Calculated properties

## Cs2Ag2ZrTe4 (C222), (010) surface
r2SCAN+rVV10 results
remark: may be polar
surface energy: 0.73 J/m²

## LiNbO3-type ZnSnO3 (R3c), interstitial Co
r2SCAN, against HSE06's band edges results
defect's deepest level, from the nearer band edge: 1.01 eV

## rhombohedral PtTe (No. 166), orbitals: Pt Te
r2SCAN+rVV10 results
share of Pt s in the states at a free layer's Fermi level: 2 %
share of Pt d in the states at a free layer's Fermi level: 27 %
share of Te s in the states at a free layer's Fermi level: 1 %
share of Te p in the states at a free layer's Fermi level: 65 %

## Sc6C3Se2 (C2/m)
r2SCAN results
remark: the magnetic order is undecided
magnetic moment: 0.09 μB per atom

## tetragonal Mg8Hg8Zn15BeSe32 (No. 81)
HSEsol results
calculated band gap: 1.95 eV

## triclinic KCdGeAs2 (No. 2)
r2SCAN results
bulk modulus: 26 GPa

## CrSnSbO6 (P42nm), neutral O vacancy, O-rich
r2SCAN+U results
formation energy: 4.43 eV

## orthorhombic Li2BaIn (No. 59)
r2SCAN results
volume: 30.1 Å³ per atom

## trigonal GaSiO3(10-11) (No. 162)
r2SCAN results
surface energy: 1.22 J/m²

## hexagonal Ti4MoC5 (No. 194)
r2SCAN results
magnetic moment: 0.00 μB per atom

## BaV4O9 (P2/c), (100) surface
r2SCAN+U results
ionization energy: 3.58 eV

## monoclinic InTaO3(001) (No. 12)
the study of adsorption in HSE06+D4 (starting from r2SCAN's structures) results
remark: at this coverage
adsorption energy of H by HSE06+D4: 0.64 eV

## LuOI (P4/nmm), (100) surface
r2SCAN+rVV10 results
semilocal ionisation energy: 5.64 eV
semilocal electron affinity: 2.00 eV

## orthorhombic Ho2Co2Ga(112) (No. 71)
r2SCAN results
work function: 3.52 eV

## K3Cr(O2)4 (I-42m)
r2SCAN+U results
remark: the magnetic order is undecided
largest atomic moment: 1.12 μB
magnetisation: 0.07 T
lead of parallel spins over the best other order: 0.0 meV per magnetic atom

## chalcopyrite-type ZnGeP2, Cr-for-Ge substitution (Cr_Ge)
the study of a defect (r2SCAN, against HSE06's band edges) results
defect's formation energy in mid-gap, under the growth that favours it: 1.17 eV

## hexagonal HfBeSi (No. 194)
r2SCAN results
bulk modulus: 153 GPa

## trigonal Er2PCl2 (No. 164)
r2SCAN+D4 results
shear modulus: 20 GPa
Young's modulus: 50 GPa

## η2-CuAl (C2/m)
r2SCAN results
magnetic moment: 0.00 μB per atom

## V6CN2 (P-31m), (10-11) surface
r2SCAN results
surface energy: 2.93 J/m²

## orthorhombic HoGa(010) (No. 63)
r2SCAN results
surface energy: 0.89 J/m²

## trigonal Pd3Au2Bi (No. 164)
r2SCAN results
calculated band gap: 0.00 eV

## anti-Ruddlesden-Popper Ca4Sb2O (I4/mmm)
HSE06 results
magnetic moment: 0.00 μB per atom

## Hf3O (R-3c)
r2SCAN+rVV10 results
density: 13.49 g/cm³
energy above competing phases: -2 meV/atom
cohesive energy: 7.23 eV/atom
states at Fermi level: 0.25 per eV per atom